{"formula": "Tl3Pr2AcS6", "sg": "C2/m", "xc": "r²SCAN+rVV10", "Ac 5f-band center vs. VBM (occupied states) [eV]": -3.23, "occupation n_3p per S atom": 4.7, "S 3p-band center vs. VBM (occupied states) [eV]": -2.19}
{"formula": "In2VBr5", "sg": "Fmm2", "xc": "r²SCAN+U+rVV10", "Br 4p-band center vs. VBM (occupied states) [eV]": -2.50}
{"formula": "Sb3SBr7", "sg": "Cm", "xc": "r²SCAN+rVV10", "Br 4p-band center vs. VBM (occupied states) [eV]": -2.12}
{"formula": "RbTl2CuCl5", "sg": "I422", "xc": "r²SCAN+U+rVV10", "Cu 3d-band center vs. VBM (occupied states) [eV]": -3.76, "occupation n_3p per Cl atom": 5.5, "Cl 3p-band center vs. VBM (occupied states) [eV]": -2.13}
{"formula": "ZnMnAl4Se8", "sg": "C2", "xc": "r2SCAN", "Se 4p-band center vs. VBM (occupied states) [eV]": -2.25}
{"formula": "K4GeBr6", "sg": "P4/mnc", "xc": "r²SCAN+rVV10", "Br 4p-band center vs. VBM (occupied states) [eV]": -2.10}
{"formula": "CeBr2Cl", "sg": "P21/m", "xc": "r²SCAN+U", "Cl 3p-band center vs. VBM (occupied states) [eV]": -2.92}
{"formula": "Cs2NaYSb2", "sg": "Ibam", "xc": "r²SCAN+rVV10", "Sb 5p-band center vs. VBM (occupied states) [eV]": -0.98}
{"formula": "BaCaSn2Cl8", "sg": "P-1", "xc": "r²SCAN+rVV10", "Cl 3p-band center vs. VBM (occupied states) [eV]": -2.24}
{"formula": "CsHgUBr6", "sg": "P-31c", "xc": "r²SCAN+U", "U 5f-band center vs. VBM (occupied states) [eV]": -1.73, "occupation n_4p per Br atom": 5.3, "Br 4p-band center vs. VBM (occupied states) [eV]": -2.29}
{"formula": "ordered PbSe0.5S0.5", "sg": "R-3m", "xc": "r²SCAN+rVV10", "S 3p-band center vs. VBM (occupied states) [eV]": -2.74}
{"formula": "NaCuNpBr6", "sg": "P-31c", "xc": "r²SCAN+U+rVV10", "Br 4p-band center vs. VBM (occupied states) [eV]": -2.55}
{"formula": "K2NaInCl4", "sg": "P2/m", "xc": "r²SCAN+rVV10", "Cl 3p-band center vs. VBM (occupied states) [eV]": -2.67}
{"formula": "KCaSbS4", "sg": "P21/m", "xc": "r²SCAN+rVV10", "S 3p-band center vs. VBM (occupied states) [eV]": -1.70}
{"formula": "InTi4Te8", "sg": "R3m", "xc": "r²SCAN+rVV10", "Te 5s-band center vs. VBM (occupied states) [eV]": -11.06, "occupation n_5p per Te atom": 4.4, "Te 5p-band center vs. VBM (occupied states) [eV]": -2.65}
{"formula": "RhGeTe3", "sg": "R-3", "xc": "r²SCAN+rVV10", "Te 5s-band center vs. VBM (occupied states) [eV]": -11.41, "occupation n_5p per Te atom": 4.1, "Te 5p-band center vs. VBM (occupied states) [eV]": -3.10}
{"formula": "Si2C2H3Cl5", "sg": "P-1", "xc": "r²SCAN+rVV10", "Cl 3p-band center vs. VBM (occupied states) [eV]": -2.32}
{"formula": "RbInSn2Cl6", "sg": "C2/c", "xc": "r²SCAN+rVV10", "Sn 5s-band center vs. VBM (occupied states) [eV]": -4.80, "occupation n_5p per Sn atom": 1.5, "occupation n_3p per Cl atom": 5.5, "Cl 3p-band center vs. VBM (occupied states) [eV]": -2.61}
{"formula": "Na2PbVCl6", "sg": "R3", "xc": "r²SCAN+U+rVV10", "Cl 3p-band center vs. VBM (occupied states) [eV]": -3.40}
{"formula": "CmPoBr", "sg": "P4/nmm", "xc": "r²SCAN+rVV10", "Br 4p-band center vs. VBM (occupied states) [eV]": -4.47}
{"formula": "MgCdIn4S8", "sg": "R3m", "xc": "r2SCAN", "S 3p-band center vs. VBM (occupied states) [eV]": -1.88}
{"formula": "Ba2PuS6", "sg": "P42/nmc", "xc": "r²SCAN+rVV10", "S 3p-band center vs. VBM (occupied states) [eV]": -2.44}
{"formula": "Cs2Ce2TeS3", "sg": "P3m1", "xc": "r²SCAN+rVV10", "Te 5s-band center vs. VBM (occupied states) [eV]": -10.67, "occupation n_5p per Te atom": 4.7, "Te 5p-band center vs. VBM (occupied states) [eV]": -2.11, "occupation n_3p per S atom": 4.9, "S 3p-band center vs. VBM (occupied states) [eV]": -3.06}
{"formula": "Fr2RbBiBr6", "sg": "P21/c", "xc": "r²SCAN+rVV10", "Br 4p-band center vs. VBM (occupied states) [eV]": -1.05}